Calculations on gadolinium molybdate(001) surface (P4̄2₁m) (terminated by O over Mo, from the bulk band edges) with HSE06 yield an EA of 4.80 eV.
With HSE06, we obtain for the (10-11) surface of AgScS2 (P-3m1) (ending in half a plane of Ag over S, from the bulk band edges) an EA of 4.11 eV.
Calculations on the (112) surface of Bi14MoO24 (P1) (ending in BiO over Bi2O2 and BiO3, from the bulk band edges) with r²SCAN yield an EA of 2.27 eV.
Calculations on the (01-11) surface of Mg3Ta6O11 (P-3m1) (ending in half a plane of Mg over Ta, from the bulk band edges) with HSE06 yield an EA of 1.61 eV.
With r2SCAN+U, we obtain for MnWF₆(011̄2) surface (R3̄) (terminated by F over 2 F, from the bulk band edges) an EA of 4.78 eV.
With r²SCAN, we obtain for the (010) surface of ZnInON (Pmc21) (ending in InO over ZnN, from the bulk band edges) an EA of 4.69 eV.
With HSE06, we obtain for scandium(III) sulfide(101̄1) surface (R3̄) (terminated by half a plane of Sc over S and S, from the bulk band edges) an EA of 3.73 eV.
Calculations on the (0001) surface of CaCl2·6H2O (P321) (ending in 3 H over 3 O, from the bulk band edges) with r2SCAN+rVV10 yield an EA of 2.18 eV.
Calculations on the (110) surface of Pb2ZrTiO6 (I4mm) (ending in Pb2O2 over ZrTiO4, from the bulk band edges) with r²SCAN yield an EA of 2.44 eV.
Calculations on the (011) surface of LaNiO2(O2) (P-1) (ending in O over LaNi, from the bulk band edges) with HSE06 yield an EA of 3.70 eV.
Calculations on SmMg₂H₇(001) surface (P4₁2₁2) (terminated by half a plane of H over Mg, H, SmH₃, H, Mg, 2 H, Mg, H, SmH₃, H, Mg, 2 H, Mg, H, SmH₃, H, Mg and 2 H, from the bulk band edges) with r²SCAN (remark: 4f levels left out) yield an EA of 3.72 eV.
With r2SCAN+U, we obtain for Sr₃CaMn₂O₈(001) surface (P4mm) (terminated by O over Sr, MnO₂ and Ca, from the bulk band edges) an EA of 2.64 eV.